| Compound | Symmetry | Theory | Result |
|---|---|---|---|
| Cu3NiS16Ti8 | R3m | r²SCAN | per-atom electron population of the occupied S(3p) states 4.7; occupied S 3p band center relative to the Fermi level -4.14 eV |
| Cs2O5Sb2 | P1 | HSE | calculated minimum direct band gap 4.83 eV; calculated SOC-corrected band gap 4.65 eV; calculated spin-orbit-corrected direct band-gap energy 4.82 eV |
| Co2K3O6Pa | C2/m | r2SCAN+U | atomic volume 14.1 Å^3/atom |
| NbPtTa3 | P21/m | r²SCAN | ε_2^inter(0.5 eV) 130; ε_2^inter(0.75 eV) 86; ε_2^inter(1 eV) 54; ε_2^inter(1.25 eV) 41; ε_2^inter(1.5 eV) 33; ε_2^inter(2 eV) 26 |
| Na2O6TiW | P4mm | HSE | calculated minimum direct band gap 2.96 eV; calculated SOC-corrected band gap 2.94 eV; calculated spin-orbit-corrected direct band-gap energy 2.95 eV |
| C11H12ClNO4 | P-1 | r2SCAN+rVV10 | elastic modulus c11 18.9 GPa; elastic modulus c12 9.3 GPa; elastic modulus c13 12.3 GPa; elastic modulus c22 32.3 GPa; elastic modulus c23 16.3 GPa; elastic modulus c33 48.4 GPa |
| Co3F8Zn | C222 | r2SCAN+U | bulk/shear modulus ratio 2.55; P-wave velocity V_P 4.63 km s⁻¹; transverse speed of sound 2.35 km s⁻¹; mean sound velocity v_m 2.63 km s⁻¹; T_Debye 333 K; theoretical minimum κ_L 0.93 W/m-K |
| MnPd4Sb | C2/m | r²SCAN | calculated SOC-corrected band gap 0.00 eV |
| LaNiSi3 | Cmmm | r²SCAN | DOS at E_F 0.27 per eV per atom |
| C15H11NOS2 | P-1 | r2SCAN+rVV10 | elastic modulus c45 -0.6 GPa; elastic modulus c46 0.2 GPa; elastic modulus c56 -1.9 GPa |
| C18H18Eu2N2O22 | P-1 | r2SCAN+rVV10 | per-atom electron population of the occupied Eu(4f) states 6.2; mean energy of the filled europium 4f states measured from the valence band edge -0.89 eV; per-atom electron population of the occupied C(2p) states 2.3; mean energy of the filled carbon 2p states measured from the valence band edge -5.66 eV; per-atom electron population of the occupied O(2p) states 4.7; mean energy of the filled oxygen 2p states measured from the valence band edge -3.33 eV |
| CrPd2Si3 | Pmc21 | r²SCAN | elastic modulus c11 227 GPa; elastic modulus c12 145 GPa; elastic modulus c13 137 GPa; elastic modulus c22 311 GPa; elastic modulus c23 86.2 GPa; elastic modulus c33 327 GPa |
| CrRh4Ti5 | P4/mmm | r²SCAN | plasma frequency ω_p 4.10 eV; √⟨v_F²⟩ 3.32 ×10⁵ m/s; ρ_0 × λ 10.2 ×10⁻¹⁶ Ω m²; minimum plasma frequency 1.77 eV; ω_p,max 4.86 eV; figure of merit ρλ along the optimal transport axis 7.35 ×10⁻¹⁶ Ω m² |
| Br8H2NpRb | P-1 | r2SCAN+rVV10 | E_above_hull 43 meV per atom; atomization energy per atom 2.94 eV per atom; mass density 4.06 g cm⁻³; ΔE_f with SOC -1.087 eV per atom |
| In3RuY4 | P4/mmm | r²SCAN | atomic volume 24.7 Å^3/atom |
| C10H7Br2NO2 | P-1 | r2SCAN+rVV10 | average Bader volume of C 9.2 Å^3; average Bader volume of H 6.2 Å^3; average Bader volume of O 16.0 Å^3; average Bader volume of N 14.2 Å^3; average Bader volume of Br 34.1 Å^3 |
| natrite (CNa2O3) | - | HSE | calculated energy band gap 6.01 eV |
| Ni2PdSc5 | I4/mcm | r²SCAN | ρ × λ (worst axis) 31.0 ×10⁻¹⁶ Ω m² |
| Au2CaGaZn2 | P-3m1 | r²SCAN | reflectance dip wavelength 420 nm; minimum reflectance of the dip 69 % |
| Br6PuTl | R-3 | HSE | calculated energy band gap 1.44 eV |
| GeInTe3 | P-31m | r2SCAN+rVV10 shifted to the HSE06 gap | calculated E_onset − E_g 0.51 eV; threshold energy for direct absorption of 10 per micrometer 1.84 eV; direct absorption coefficient at 589 nm 22 per μm; ideal PCE at 0.5 μm absorber thickness (direct transitions only) 19.6 % |
| Mn2PtZr6 | Immm | r²SCAN | magnetic moment per atom 0.26 Bohr magnetons per atom |
| CuGa5Sc | P4/mmm | r²SCAN | shortest Cu–Ga bond length 2.50 Å; closest Ga–Ga contact distance 2.68 Å; shortest Sc–Ga bond length 2.86 Å |
| Al6YZr2 | P6/mmm | r²SCAN | closest Al–Al contact distance 2.52 Å; shortest Zr–Al bond length 3.04 Å; shortest Y–Al bond length 3.07 Å |